DFT results

When silicon adatom on a single layer of WSi2N4 in vacuum, with no substrate is calculated with r²SCAN+rVV10 (remark: not checked against measurements), the formation energy when neutral (from diamond-structure Si) is 4.01 eV.
When the F-on-S substitutional defect in unsupported monolayer 2H-WS2 subjected to 2% equibiaxial compression is calculated with HSE06 (remark: a lower bound, as the guest's own compounds aren't counted; not checked against measurements), the neutral defect formation energy (W-rich, F from F2 gas) is -1.36 eV and the neutral defect formation energy (S-rich, F from F2 gas) is -0.01 eV.
We ran r²SCAN+rVV10 on Zn on B's site beside an adatom of H in free-standing monolayer h-BN (remark: depends on the cell's size; not checked against measurements) and found that its formation energy when neutral (from hcp Zn, H2 gas and α-B) is 5.08 eV.
When a substitutional carbon pair on neighboring S sites in opposite sublayers of substrate-free monolayer MoS2 (2H phase) is calculated with r²SCAN+rVV10 (remark: not checked against measurements), the formation energy when neutral (from graphite and α-S) is 7.24 eV.
When OH on S's site in free-standing monolayer SnS (puckered) is calculated with HSE06 (remark: a lower bound, as the guest's own compounds aren't counted; not checked against measurements), the formation energy of the neutral defect under Sn-rich conditions, with O from O2 gas and H from H2 gas is -1.36 eV and the formation energy of the neutral defect under S-rich conditions, with O from O2 gas and H from H2 gas is -0.54 eV.
We ran HSE06 on H-adatom-decorated Mn_Mo in isolated 1L 2H-MoSe2 (remark: the same atoms are lower as another defect; a hybrid suits the metal reservoir poorly; not checked against measurements) and found that its formation energy when neutral (from α-Mn, H2 gas and bcc Mo) is 2.56 eV.
We ran HSE06 on chromium adatom on a single layer of InSe in vacuum, with no substrate (remark: a hybrid suits the metal reservoir poorly; not checked against measurements) and found that its formation enthalpy of the neutral defect with respect to bcc Cr is 1.84 eV.